LDA run on IrRhGe4 [P4/mmm, tetragonal] finished: density of states within about 0.2 eV of the Fermi energy = 0.407 states/eV per atom
r2SCAN+rVV10 run on zinc diphosphide [R3m, rhombohedral] finished: density of states within about 0.2 eV of the Fermi energy = 0.301 states/eV per atom, average electron speed at the Fermi level = 9.867 10⁵ m/s
r2SCAN run on MoCo4Al5 [P4/mmm], +2.4% biaxial strain in the (001) plane finished: density of states within about 0.2 eV of the Fermi energy = 0.643 states/eV per atom, ⟨σ_∥⟩ (tension positive) = 7.593 GPa
r2SCAN run on MnFe4Co3 [Pmm2, orthorhombic] finished: density of states within about 0.2 eV of the Fermi energy = 1.031 states/eV per atom, near-E_F spin polarization = -64.38 %, largest local magnetic moment (spin contribution) = 2.971 μ_B
PBEsol run on FeCo3Pt3 [R3m, rhombohedral] finished: density of states within about 0.2 eV of the Fermi energy = 1.104 states/eV per atom, near-E_F spin polarization = -65.58 %, largest local magnetic moment (spin contribution) = 2.702 μ_B
r2SCAN run on Cd5Se4Te [Immm, orthorhombic] finished: density of states within about 0.2 eV of the Fermi energy = 0.142 states/eV per atom
PBEsol run on SrCaAsN [Cmcm, orthorhombic], on the lattice of SrCaAuN finished: density of states within about 0.2 eV of the Fermi energy = 0.416 states/eV per atom
r2SCAN+rVV10+SOC run on NiCuAg [Imma, orthorhombic], at 4.5 GPa finished: density of states within about 0.2 eV of the Fermi energy = 0.684 states/eV per atom
v2-sregTM run on CoNiW2P4 [P-3m1, trigonal], at 4.5 GPa finished: density of states within about 0.2 eV of the Fermi energy = 0.311 states/eV per atom
EV93 run on AuCuSO [R3m, rhombohedral] finished: density of states within about 0.2 eV of the Fermi energy = 0.564 states/eV per atom, average electron speed at the Fermi level = 2.944 10⁵ m/s
PBEsol run on Bi6In2N [Fm-3m, cubic] (remark: doubtful) finished: density of states within about 0.2 eV of the Fermi energy = 0.593 states/eV per atom
SOGGA run on ZrAu2Al [P63/mmc, hexagonal], -1.6% biaxial strain in the (0001) plane finished: density of states within about 0.2 eV of the Fermi energy = 0.520 states/eV per atom, elastic strain energy = 8.351 meV per atom, ⟨σ_∥⟩ (tension positive) = -4.619 GPa
r2SCAN-L run on Ba2Mn2O5 [P4/mmm, tetragonal] (remark: not the ground state) finished: density of states within about 0.2 eV of the Fermi energy = 0.245 states/eV per atom, near-E_F spin polarization = 71.97 %, largest local magnetic moment (spin contribution) = 3.532 μ_B
r2SCAN+SOC run on PtAu4Cu3 [Pmmm] finished: density of states within about 0.2 eV of the Fermi energy = 0.319 states/eV per atom
r2SCAN+D3(BJ)-ATM+SOC run on Sc5SiTe4 [I4/m, tetragonal] finished: density of states within about 0.2 eV of the Fermi energy = 0.593 states/eV per atom
optB88-vdW run on CrMoN2 [P4/mmm, tetragonal] finished: density of states within about 0.2 eV of the Fermi energy = 0.816 states/eV per atom, average electron speed at the Fermi level = 3.326 10⁵ m/s, near-E_F spin polarization = 9.31 %, largest local magnetic moment (spin contribution) = 2.419 μ_B
MS2 run on TiTcNiAl [F-43m, cubic], on the lattice of TiTcPtAl finished: density of states within about 0.2 eV of the Fermi energy = 0.122 states/eV per atom, largest local magnetic moment (spin contribution) = 0.000 μ_B
PBEsol run on Sn3S [P6322, hexagonal] (remark: doubtful) finished: density of states within about 0.2 eV of the Fermi energy = 0.516 states/eV per atom
PBEsol run on Os2CoGe [F-43m] finished: density of states within about 0.2 eV of the Fermi energy = 1.310 states/eV per atom, average electron speed at the Fermi level = 2.382 10⁵ m/s, near-E_F spin polarization = -33.86 %, largest local magnetic moment (spin contribution) = 1.311 μ_B
mBEEF run on AgPbSeBr [P4/nmm, tetragonal] finished: density of states within about 0.2 eV of the Fermi energy = 0.161 states/eV per atom
HSE06 run on Au4In [Imma, orthorhombic] finished: density of states within about 0.2 eV of the Fermi energy = 0.261 states/eV per atom
LDA run on 1T-niobium(IV) sulfide finished: density of states within about 0.2 eV of the Fermi energy = 0.614 states/eV per atom, average electron speed at the Fermi level = 4.404 10⁵ m/s
optPBE-vdW run on Fe5Co4Ni [P4/m, tetragonal], +1.5% shear strain between [100] and [001] finished: density of states within about 0.2 eV of the Fermi energy = 0.994 states/eV per atom, near-E_F spin polarization = -72.39 %, largest local magnetic moment (spin contribution) = 2.664 μ_B
AM05 run on Sr2Ag2PSb [P-6m2], at 2 GPa finished: density of states within about 0.2 eV of the Fermi energy = 0.053 states/eV per atom